{"formula": "α-quartz silicon dioxide", "sg": "P3_221", "case": "magnesium-phosphorus pair (Mg_Si–P_Si), charge 0, spin 1/2, about C1 symmetry, nucleus: O with 1 Si at 1.56 Å and 1 Mg at 1.83 Å, 3.05 Å from the atom with the most spin", "xc": "r2SCAN on HSE06 geometries", "remark": "HSE06, which gave the structure, may spread the hole too far; in a test radical the isotropic part was over 25% off the all-electron value", "isotropic ¹⁷O hyperfine coupling a [MHz]": -7.17, "axial ¹⁷O hyperfine coupling b (A∥ = a + 2b) [MHz]": -12.1}
{"formula": "monoclinic hafnium dioxide", "case": "vacancy-hydrogen pair (V_O–H_i), charge -2, spin 1/2, on the O site with 4 Hf at a mean 2.20 Å, about C1 symmetry, nucleus: O with 4 Hf at 2.06 to 2.31 Å and 1 H at 2.21 Å, 4.02 Å from the atom with the most spin", "xc": "PBEsol on HSE06 geometries", "isotropic ¹⁷O hyperfine coupling a [MHz]": -4.87, "axial ¹⁷O hyperfine coupling b (A∥ = a + 2b) [MHz]": -2.48, "quadrupole coupling eQVzz/h of ¹⁷O [MHz]": -0.85, "net spin on the atom (in its Voronoi cell) [electrons]": 0.036}